LaRuGe (space group #129), neutral missing ruthenium atom, 24-atom supercell, referenced to the pure elements | rev-vdW-DF2 (remark: doubtful: it includes the strain energy of another functional's geometry) | formation energy: 1.13 eV